Simulation summary

HSE06 predicts that SiC2O4 in C2/c has a calculated band gap of 2.77 eV.
HSE06 predicts that FeIr3 in P4/mmm has a calculated band gap of 0.00 eV.
HSEsol gives CuInPd in P2_1/m a calculated band gap of 0.00 eV.
PET-OMat-S (machine-learned potential) gives MoP2 in Cmc2_1 ([100] axis strained uniaxially by -0.5%) a ΔE vs. the undeformed cell of 0.228 meV per atom and a uniaxial tensile stress (negative in compression) of -1.012 GPa.
r²SCAN gives ZrHfGe2Sb2 in P4mm (constrained to the ZrNbGe2Sb2 lattice) an ab-plane electron-phonon resistivity at 300 K of 14.31 μΩ-cm, a 300 K lattice-scattering resistivity along c of 58.53 μΩ-cm, a λ of 0.331 and an electron MFP at 300 K of 10.31 nm.
LDA predicts that GdOF in P4/nmm has a magnetic moment of 2.33 Bohr magnetons per atom.
r²SCAN predicts that ZrNi4Zn in F-43m has a density of states within about 0.2 eV of the Fermi energy of 0.594 states/eV per atom, a direction-averaged Drude plasma frequency of 2.909 eV and a bulk resistivity × MFP, directional mean of 16.79 10⁻¹⁶ Ω m².
r²SCAN gives HfTiC in Pmn2_1 a λ of 0.392 and an electron MFP at 300 K of 4.625 nm.
r²SCAN predicts that LaAuGa2 in R-3m (-3% biaxial strain in the (0001) plane) (remark: without LO-TO splitting) has a top zone-centre optical mode of 200 cm-1.
LDA gives NaLiClI in Cc (remark: doubtful: it includes the strain energy of another functional's geometry) a ΔE_mix vs. I-42d Li2ClI and I-42d Na2ClI of -5.488 meV per atom.
Measurements on unstrained WS2 (3R, R3m) find an optical gap of 2.07 eV. MS1 gives 3R-WS2 in R3m (+2.25% shear strain between [11-20] and [0001]) a calculated band gap of 1.34 eV.
rVV10 predicts that GeAs2Te4 in R-3m has a lowest q = 0 optical phonon frequency ν_opt (minus sign if imaginary) of -70.08 cm-1.